## trigonal Mg2SrN2 (space group No. 164), (10-10) face, half a layer of Sr termination above MgN
r²SCAN results
depth of empty surface states below the conduction band minimum: 1.35 eV
mean of the two principal surface stresses (tension positive): -0.1 N/m